DFT results

Crystal  Symmetry  System  Theory  Remark  Result
gas-phase reaction SrCl2 → SrCl + Cl  -  -  r2SCAN-D4//PBE0-D3(BJ)  not checked against measurements  bond dissociation enthalpy at 298 K 477.3 kJ/mol
9-cation-layer free-standing (210) slab of NaCl-type MgO (Fm-3m)  -  uncovered surfaces  HSE06 on r2SCAN+rVV10 geometries  this method missed its lab check; the k-mesh can miss a band edge  ionisation energy (from the bulk band edge, mean of both faces) 6.23 eV
gas-phase ion-pair formation e⁻ + WF6(NMe3) → WF6⁻ + NMe3⁺ + e⁻  -  -  PBE0-D3(BJ)//ωB97X-D3(BJ)  not checked against measurements  thermochemical threshold energy at 0 K 4.99 eV
polar orthorhombic (Pca21) ZrO2 with Yb on 18.8% of the cation sites and compensating vacancies on 4.69% of the O sites  -  stress-free, one quasi-random Zr26Yb6O61 cell, single domain, axis 1 the long one and 3 along the polarization as counted from fluorite  PBEsol  not checked against measurements; the polar phase is strongly distorted; functionals disagree widely  piezoelectric constant e33 0.28 C/m²
process CF₃OCH₃(g) + e⁻ → CF₃(g) + OCH₃⁺(g, rearranged) + 2e⁻  -  parent molecule: methyl trifluoromethyl ether  CCSD(T)//ωB97X-D3(BJ)  -  thermochemical threshold energy at 0 K 11.65 eV
GaAs  F4̄3m  PKA on the As sublattice, struck atom bonded to 4 Ga, 27.1 eV transferred, single event, 144 atoms per cell, 0 K, initial momentum ~3° off [110] and 33° off the direction to a bonded atom, As lying 4.0 Å downrange at a lateral offset of 0.2 Å  r2SCAN molecular dynamics  -  number of vacant As sites left 1; number of vacant Ga sites left 0.00; number of atoms left out of place (interstitial, shifted or on another element's site) 2; number of atoms that took a like atom's site 2; final distance of the struck atom from its site 4.6 Å
Rh  Fm3̄m  P bound to a monovacancy, exposed to PH₃ and H₂ at 1 bar each, equilibrium vacancy population, compound formation suppressed  PBEsol on rescaled r2SCAN geometries  not checked against measurements; it has a very soft mode at the vacancy, so its vibrations are rough; beyond the dilute limit, so only a formal value  log10 of the solubility in P atoms per host atom (100 °C) 10.4; log10 of the solubility in P atoms per host atom (400 °C) 7.1; log10 of the solubility in P atoms per host atom (800 °C) 5.8
Pt(111) with adsorbed O₂ and no other surface species or termination layer  -  molecular adsorbate, areal density 0.94 nm⁻²  RPBE  the same calculation in r2SCAN+rVV10 missed its lab check  adsorption energy (negative if bound) -0.11 eV
H-terminated Ge(110) (one H per surface Ge atom)  -  etch step (*Ge)(*GeH)GeF2 + HF(g) + H2O(g) → (*Ge)GeF3 + *GeH2 + H2O(g) (HF breaking the Ge-Ge chain bond, with H2O as the proton's relay; once the site has reacted with 1 HF), supercell cross-section 1.36 nm²  r2SCAN+rVV10  not checked against measurements  co-adsorption energy of both molecules before reaction (negative if bound) -0.98 eV; reaction energy (from the separated reactants to the separated products) 0.01 eV; reaction energy (from the separated reactants to the adsorbed products, before desorption) -0.26 eV; desorption energy of the gaseous product 0.27 eV
gas-phase ion-pair formation e⁻ + BMe(OH) → B(OH)⁺ + CH3⁻ + e⁻  -  -  ωB97M-V//ωB97X-D3(BJ)  not checked against measurements  thermochemical threshold energy at 0 K 11.95 eV
Rh₅B₄  P6₃/mmc  r2SCAN-optimized geometry  r2SCAN + Boltzmann transport with a constant mean free path  this method missed its lab check  apparent carrier density from the size of the mean Hall coefficient at 295 K 2.41 ×10²² cm⁻³; Hall mobility at 295 K per nm of mean free path 1.65 cm²/(V s)
AlN(101̄0) surface passivated with one fluorine atom on every top-layer aluminum and one hydrogen atom on every top-layer nitrogen  -  etch step *AlF + *N + HF(g) + H2O(g) → *AlF-F + *N-H + H2O(g) (HF splitting its H-F bond over AlF and N, with H2O as the proton's relay), supercell cross-section 0.93 nm²  rev-vdW-DF2//r2SCAN+rVV10  not checked against measurements  co-adsorption energy of both molecules before reaction (negative if bound) -1.11 eV; reaction energy (from the separated reactants to the separated products) 1.53 eV; reaction energy (from the separated reactants to the separated products, at the best site found) 0.17 eV; reaction energy (from the separated reactants to the adsorbed products, before desorption) 0.93 eV
coherent rutile TiO₂/SiO₂ multilayer with periodic (100) stacking  -  5/1 cation-layer sequence, stress-free, sp. gr. P2/m, ideal rutile axis convention  r2SCAN+rVV10  this method missed its lab check; undoped rutile TiO2 comes out much too soft  soft-mode frequency along a 156 cm-1; soft-mode frequency along b 156 cm-1; soft-mode frequency along c 144 cm-1; soft-mode share of the ionic permittivity along a 0.25; soft-mode share of the ionic permittivity along b 0.15; soft-mode share of the ionic permittivity along c 0.60
InGaZnO₄  P2/m  substitutional antimony impurity at the gallium site (Sb_Ga), cation-ordered cell, M = 0 μB at charge +2, M = 1 μB at charge +1  DD-r2SCAN  one charge is never the lowest (negative U); such values missed their lab check  vertical photoionization energy (electron release from charge +1) 2.27 eV; vertical emission energy if radiative (hole capture at charge +1) 1.81 eV
ScRe2  P63/mmc  r2SCAN structure  r2SCAN + Boltzmann transport with a constant mean free path  this method missed its lab check; the mean Hall coefficient's sign depends on the scattering that is assumed; the bands' parts of the mean Hall coefficient nearly cancel, so unequal scattering could change even its sign  ordinary weak-field Hall coefficient at 295 K (negative if electron-like) (field along a) -1.54 ×10⁻¹⁰ m³/C; ordinary weak-field Hall coefficient at 295 K (negative if electron-like) (field along c) 1.34 ×10⁻¹⁰ m³/C; ordinary weak-field Hall coefficient at 295 K (negative if electron-like) (averaged over directions) -0.578 ×10⁻¹⁰ m³/C
isolated neutral Ru–Ir diatomic system  -  collision treated classically, repulsive wall only, lowest state found, as a function of relative translational energy  scalar-relativistic MP2  not checked against measurements; far from CCSD(T), as second order isn't enough  momentum-transfer cross section (at 100 eV) 4.82 Å²